DFT results

Calculations on BaHf(PO4)2 (C2/m) with r2SCAN yield a 2p-projected electron count per O site in the occupied bands of 5.1 and a mean energy of the filled oxygen 2p states measured from the valence band edge of -2.50 eV.
With r2SCAN+rVV10 shifted to the HSE06 gap, we obtain for RbAuNpTe₃ (Cmcm) a refractive index na at 589 nm of 3.34, a refractive index nb at 589 nm of 2.80 and a refractive index n in the crystallographic c direction at λ = 589 nm of 3.14.
With r2SCAN+rVV10, we obtain for CdSb₂ (P-3m1) an average volume per atom of 27.6 A^3/atom.
Calculations on NdPt₃B (P4mm) with r2SCAN yield a partial DOS of Nd 5d states at EF per eV and Nd atom of 0.18, a partial DOS of Pt 5d states at EF per eV and Pt atom of 0.053 and a partial DOS of B 2p states at EF per eV and B atom of 0.088.
Calculations on NaMn₅Cl₁₂ (C2/m) with r2SCAN+U+rVV10 yield a hole effective mass at 12° from the c axis of 7.9 m0, a hole effective mass along b of 16 m0 and an effective hole mass along a direction tilted 12° from the normal to the b–c plane of 30 m0.
With r2SCAN, we obtain for delta-Tm₂S₃ (remark: 4f levels left out) an E_above_hull of 13 meV/atom and a mass per unit volume of 6.34 g/cm^3. Experimentally, Tm2S3 (Ho2S3 type, P21/m) has a density of 6.27 g/cm³.
With r2SCAN, we obtain for PbGe(PO₄)₂ (C2/m) a hole effective mass along b of 1.2 m0, a hole effective mass mh* at 15° to the [10−1] axis of 1.4 m0 and a hole effective mass mh* at 12° to the [101] axis of 15 m0.
Calculations on CoPt4Zn (P4/mmm) with r2SCAN yield a bandgap calculated with spin–orbit coupling (SOC) of 0.00 eV.
Calculations on Mo₄Ir₅Zn (P4/mmm) with r2SCAN yield a lightness (L*) of 83, an a* of 0.00, a b* of 0.00 and a CIELAB chroma C* of 0.00.
Calculations on Ca3Cr2O7 (I4/mmm) with r2SCAN+U shifted to the HSE06 gap yield a zero-frequency electronic refractive index of 2.37, a high-frequency dielectric constant of 5.59, a refractive index at 589 nm of 2.67, a birefringence in the long-wavelength limit of 0.464, a birefringence at 589 nm of 0.929 and a photon energy hν at the 1 per micron onset of direct absorption of 2.58 eV.
With r2SCAN, we obtain for MgNiIrIn (F-43m) a partial DOS of Ni 3d states at EF per eV and Ni atom of 0.55, a partial DOS of Ir 5d states at EF per eV and Ir atom of 0.41, a partial DOS of In 5s states at EF per eV and In atom of 0.032 and a partial DOS of In 5p states at EF per eV and In atom of 0.24.
With r2SCAN+U, we obtain for Li₄FePdO₆ (C2) a saturation magnetic polarisation Js of 0.44 T.
With HSE06, we obtain for CrSbO₅ (C2/c) a size of the largest magnetic moment inside any chromium atomic sphere of 0.78 μ_B.
Calculations on Ba₃Zn₈Ga₃ (C2/m) with r2SCAN (remark: metallic, and in good metals electrons carry most of the heat) yield a B/G of 1.71, a speed of longitudinal sound waves of 3.69 km s⁻¹, a transverse sound velocity of 2.11 km s⁻¹, an average speed of sound of 2.35 km s⁻¹, a Debye temperature of 248 K and a minimum lattice thermal conductivity of 0.55 W/m-K.
With r2SCAN+rVV10, we obtain for Y8SiTe4S3 (R-3m) a shear modulus of elasticity of 48.0 GPa, an E-modulus of 119 GPa, a Poisson coefficient of 0.24, a mass per unit volume of 5.51 g/cm^3, a bulk modulus −V(∂P/∂V) of 77.1 GPa and an A^U of 1.0.
With r2SCAN+rVV10, we obtain for SnSb₂Te₄ (R-3m) an elastic stiffness C11 of 78.5 GPa, an elastic stiffness C12 of 18.4 GPa, an elastic stiffness C13 of 20.6 GPa, an elastic stiffness C33 of 37.3 GPa, an elastic stiffness C44 of 27.4 GPa and an elastic stiffness C14 of 13.7 GPa.
Calculations on Sr₂RhPt₃Sb₄ (P-4m2) with r2SCAN yield a worst-axis resistivity scaling figure of merit ρ0 × λ of 52.3 ×10⁻¹⁶ Ω m².
With r2SCAN+rVV10, we obtain for Ra₂SrN₂ (P-3m1) a DOS at the Fermi level of 0.056 per eV per atom.
With r2SCAN, we obtain for K₃Cu₂RhCl₉ (P-3m1) a saturation magnetic polarisation Js of 0.034 T and a spin polarization at the Fermi level of -100 %.
With r2SCAN, we obtain for Ca₂PdCu₃Sb₄ (P-4m2) a 5p-projected electron count per Sb site in the occupied bands of 4.0 and a normalized first moment of the occupied Sb 5p projected density of states about EF of -3.41 eV.
Calculations on AgAu₄Zn₃ (I4/mmm) with r2SCAN yield a bare plasma frequency ωpl of 7.86 eV, an rms Fermi velocity ⟨v_F²⟩^(1/2) of 12.9 ×10⁵ m/s, a resistivity–mean free path product (ρλ) of 10.5 ×10⁻¹⁶ Ω m², a smallest intraband plasma frequency of 6.80 eV, a maximum plasma energy ħω_p of 8.35 eV and a ρλ along the most favorable axis of 9.39 ×10⁻¹⁶ Ω m².
With r2SCAN, we obtain for Ag8Cr3O12I2 (P63/m) an I quadrupolar coupling constant CQ (absolute value) of 224 MHz and a maximum iodine nuclear quadrupole resonance (NQR) frequency of 67.1 MHz.
Calculations on HfSe (P6₃/mmc) with r2SCAN yield a worst-axis resistivity scaling figure of merit ρ0 × λ of 29.3 ×10⁻¹⁶ Ω m².
Calculations on TiCo₆Zn₅ (P2/m) with r2SCAN yield a maximum spin moment within an atomic sphere of 1.51 μ_B and an energy of the most stable non-altermagnetic spin configuration with respect to the most stable altermagnetic one of -28 meV per magnetic atom.